BEEF-vdW predicts that InMn$_3$Pd$_4$ [I4/mmm] (at 4 GPa) (remark: not the ground state; doubtful: it relaxed to a cell whose proportions differ from the given one's by over 8%) has a density of states within about 0.2 eV of the Fermi energy of 0.457 states/eV per atom, a spin polarization around the Fermi energy of -28.52 % and a maximum site-projected spin moment of 4.042 μB.
PBEsol+DMFT gives IrNi3Cu4 [Cmm2] a max. long-lived d moment (PM state) of 0.450 μB, a maximum instantaneous local moment of a d shell of 1.030 μB and an effective mass enhancement of 1.732.
PBEsol gives MgLuNi2P2 [P-3m1] a density of states within about 0.2 eV of the Fermi energy of 0.432 states/eV per atom, a G$_H$ of 51.32 GPa, a VRH-averaged elastic modulus E of 133.4 GPa, a stiffness matrix element C11 of 265.5 GPa, a stiffness matrix element C12 of 120.9 GPa and a stiffness matrix element C13 of 67.60 GPa.
optB88-vdW predicts that Pt7NiGe4 [C2/m] (on the lattice of Co7NiGe4) has a density of states within about 0.4 eV of the Fermi energy of 0.452 states/eV per atom.
LDA gives Fe2RuNi2Cu [C2] (spins parallel) a maximum site-projected spin moment of 1.977 μB.
CHGNet 0.3.0 (machine-learned potential) predicts that CuF$_6$Mo [P3] has an energy difference ΔE with respect to the R-3 ordered configuration of 37.59 meV atom⁻¹.
HSE06 gives K$_2$Li$_2$P$_2$Sr [R-3m] (-3% (0001) biaxial strain, out-of-plane dimension fixed) a theoretical band gap E$_g$ of 0.00 eV.
SevenNet-0 (machine-learned potential) predicts that Sc2SbPO6 [R3m] has a lowest optical-branch frequency at the BZ center (negative for an imaginary mode) of 67.19 1/cm.